## orthorhombic LuScMn2Ru2Si4 (C222)
PET-OMat-S (machine-learned potential) results
bulk modulus B: 147 GPa

## cubic CsRbCdNiF6 (F-43m)
HSE06 results
remark: not the ground state
bulk modulus B: 68 GPa

## trigonal Cs3ClBr2 (P-3m1)
PBEsol results
bulk modulus B: 13 GPa

## RuCo2Ni3Al6 (Pmm2)
PBEsol results
bulk modulus B: 185 GPa

## PdPt7Sn (Imm2)
SevenNet-l3i5 (machine-learned potential) results
bulk modulus B: 213 GPa

## rhombohedral Pt2PdNi4 (R3m)
EAM (force field) results
bulk modulus B: 171 GPa

## Mg2SbAsTe4Br2 (Cm)
MACE-MPA-0 (machine-learned potential) results
bulk modulus B: 15 GPa

## monoclinic MgBeZn2Te4 (Pm)
PET-MAD-S 1.6 (machine-learned potential) results
bulk modulus B: 45 GPa

## Cs3La3Te5S (Cm)
PET-OMAD-S (machine-learned potential) results
bulk modulus B: 23 GPa

## monoclinic InGaAlN3 (Cc)
MACE-MPA-0 (machine-learned potential) results
bulk modulus B: 156 GPa

## tetragonal Ag2Cu3 (P4/nmm)
PET-OMAD-S (machine-learned potential) results
bulk modulus B: 134 GPa

## trigonal LaTiNi2Ge2 (P-3m1)
PBEsol results
bulk modulus B: 126 GPa

## Sc6Sn2N (Fm-3m)
MACE-MPA-0 (machine-learned potential) results
bulk modulus B: 83 GPa

## orthorhombic YGaCu2O4 (Imm2)
SevenNet-l3i5 (machine-learned potential) results
bulk modulus B: 127 GPa

## ScUCo3Ge (P63mc)
SevenNet-0 (machine-learned potential) results
bulk modulus B: 145 GPa

## GaAl4N5 (Immm)
PET-OMAD-S (machine-learned potential) results
bulk modulus B: 258 GPa

## Y2Cu8AlGa3 (P-4m2)
SevenNet-l3i5 (machine-learned potential) results
bulk modulus B: 109 GPa

## La3FeC3 (Cmcm)
r²SCAN results
remark: doubtful
bulk modulus B: 89 GPa

## monoclinic ordered Hf1.5Zr0.5Co2Zn (C2)
PET-OMat-S (machine-learned potential) results
bulk modulus B: 145 GPa

## monoclinic La6P5S (C2/m)
PBEsol results
bulk modulus B: 81 GPa

## Sb4Se4TeS (C2/m)
r²SCAN+D3(BJ) results
bulk modulus B: 34 GPa

## rhombohedral CoNi3 (R-3m)
MACE-MPA-0 (machine-learned potential) results
bulk modulus B: 222 GPa

## tetragonal Nb2CoIr5 (I4/mmm)
PET-OMat-S (machine-learned potential) results
bulk modulus B: 289 GPa

## tetragonal Ba2SrIn (P4/mmm)
PBEsol results
bulk modulus B: 15 GPa